With PBEsol, we obtain for wurtzite GaN with Ca on 16.7% of the cation sites and Zr on 16.7% of the cation sites ((0001) film at +2% biaxial strain, one quasi-random Ga32Ca8Zr8N48 cell) (remark: not checked against measurements) a piezoelectrically stiffened longitudinal sound velocity along the c axis of 6.21 km/s. With PBEsol, we obtain for wurtzite ZnS doped with 25% Mg on the cation sites (no applied stress, one SQS realization with cell contents Zn36Mg12S48) (remark: not checked against measurements) a piezoelectrically stiffened longitudinal sound velocity along the c axis of 5.96 km/s.